Computed values

[r2SCAN] FeCo3Ge [Cmcm]: formation energy = -0.13 eV per atom
[r2SCAN] orthorhombic CaZrO3 [Pnma]: formation energy = -3.60 eV per atom [observed: formation enthalpy -1766.9 kJ/mol (perovskite, 298.15 K)]
[r2SCAN+rVV10] CuGeAsTe [Pca21]: formation energy = -0.06 eV per atom
[r2SCAN] TiNbGa [P63/mmc]: formation energy = -0.47 eV per atom